According to HSE06 hybrid DFT, AlSi₂C₂N (space group P3m1) has a ΔHf of -0.65 eV atom⁻¹. At the r2SCAN meta-GGA level, Li₂AlNb₂VO₁₀ (space group I4/m) (remark: without LO-TO splitting) shows an ω_max(Γ) of 1060 1/cm.